| formula | symmetry | system | method | minimum optical phonon frequency ω_min at the Γ point (imaginary modes negative) [1/cm] |
|---|---|---|---|---|
| PdTe2 | P-3m1 | at 8 GPa | PET-MAD-S 1.6 (machine-learned potential) | 84.53 |
| Sn2GeSi | P3m1, No. 156 | - | PET-OMAD-S (machine-learned potential) | 41.90 |
| VMoN2 | P-6m2, No. 187 | biaxially strained by +2% in the (0001) plane, cell otherwise fixed | MACE-MPA-0 (machine-learned potential) | 84.54 |
| Si2GeSn | P-4m2, No. 115 | ε_biax = -1.2% in the (001) plane | PET-OMat-S (machine-learned potential) | 77.00 |